CuNdO3 (space group C2/m, #12) by HSE06 (remark: 4f levels left out) → calculated band gap 2.6 eV
In2TeSe4 (space group I4/m) by DD-r2SCANH with spin-orbit coupling → calculated band gap 2.2 eV